Computed values

crystal	symmetry	system	theory	result	lab value
PtCd	P4/mmm	-	r2SCAN meta-GGA	bulk modulus B 159 GPa	-
monoclinic Li2ZrO3	C2/c	(110) surface	r2SCAN+rVV10	surface energy γ 1.17 J/m2	-
zinc-blende InP	F-43m	Na on In's site	r2SCAN+rVV10, against HSE06's band edges	defect PL peak position 0.38 eV; classical barrier for nonradiative carrier capture 0.12 eV	-
Zn3(AsO4)2	P21/c	-	r2SCAN+rVV10	G 28 GPa; modulus of elasticity in tension 74 GPa	-
V6O11	P-1	transition: Curie	HSE06 fit to orders	mean-field TC from exchange constants fitted to HSE06 energies of magnetic configurations 142 K; HSE06 Weiss constant from a fit to ordered spin states 94 K	Curie-Weiss temperature = -30 K (fit above the metal-insulator transition)
HT-clinoenstatite magnesium metasilicate	-	(110)-oriented surface	r2SCAN meta-GGA	ionization potential 7.28 eV	-
magnesium metagermanate	Pbca	aluminum on the germanium site	r2SCAN, against HSE06's band edges	donor ionization energy 4.69 eV	-
chalcopyrite CuAlSe2	I-42d	(211) surface	r2SCAN meta-GGA	surface energy γ 0.57 J/m2	-
CeCuAsH	P4/nmm	(112)-oriented surface	r2SCAN meta-GGA	vacuum work function 3.17 eV	-
rock-salt vanadium mononitride	Fm-3m	(100)-oriented surface	r2SCAN meta-GGA	vacuum work function 3.68 eV	VN (Fm-3m): work function = 3.56 eV
BaMg8Hg15Cd8S32	I-4	(110)-oriented surface	r2SCAN meta-GGA	surface energy γ 0.38 J/m2	-
Ca2Pd3Cu	R-3m	(02-21)-oriented surface	r2SCAN+rVV10	vacuum work function 3.51 eV	-